Formula; Symmetry; Case; Functional; Remark; Result
ScAl; Pm-3m; W migration by the vacancy mechanism, starting from W on Sc's site and a vacancy of Sc, whose lowest pair has W moved to Al's site; DFT (r2SCAN); -; "net atomic charge of W from Bader analysis, lowest-energy state -1.95 e; magnetic moment of W in the lowest-energy state 0 Bohr magnetons; relaxation volume Ω_rel of the lowest-energy state -17.6 Å^3; d_min(W-Al) in the lowest-energy configuration 2.75 Å; d_min(W-Sc) in the lowest-energy configuration 2.86 Å"
bare W(110); -; "surface W atom (bonded to 10 W, and to N of the adsorbate; 0.2 Å above the adsorbate-free surface's top heavy atom; one of 3 alike) beside intact adsorbed SiH(NMe2)3, coverage 0.88 per nm²"; r2SCAN on r2SCAN+rVV10 geometries; at best metastable, as a reacted form is lower; "ground-state q_Bader(W) 0.27 e; Bader charge on core-ionised W, counting the hole's positive charge -0.34 e; range of initial-state W 4f7/2 core-level shifts among like atoms (max − min) 0.14 eV"